Simulation summary

HSE06 gives a N-on-B antisite (N_B) in zincblende BN (charge -1, spin 1/2, about Cs symmetry, nucleus: N with 3 B at 1.48 to 1.51 Å, with the most spin) an a_iso(¹⁴N) of 70.9 MHz, a ¹⁴N anisotropic hyperfine constant b (A∥ = a + 2b) of 23.8 MHz, a quadrupolar coupling constant CQ for nitrogen-14 of -0.52 MHz, an asymmetry parameter of the electric-field-gradient (EFG) tensor of 0.47, an integrated spin magnetization in the atom's Voronoi volume of 0.405 electrons and a spin-up minus spin-down s occupation in the atom's PAW sphere of 0.028 electrons.
PBEsol on HSE06 geometries predicts that Ca on Al's site next to Ca on Al's site in wurtzite AlN in P63mc (charge -1, spin 1/2, about Cs symmetry, nucleus: N with 4 Al at 1.87 to 1.91 Å, 2.83 Å from the atom with the most spin, mean of 2 alike) has an a_iso(¹⁴N) of 2.48 MHz, a ¹⁴N anisotropic hyperfine constant b (A∥ = a + 2b) of 3.11 MHz, a quadrupolar coupling constant CQ for nitrogen-14 of 0.17 MHz and an integrated spin magnetization in the atom's Voronoi volume of 0.057 electrons.